First-principles data

AlTaO4 (P1) by r2SCAN → relative energy E_rel (reference: Cmc21 ordering) -140.5 meV atom⁻¹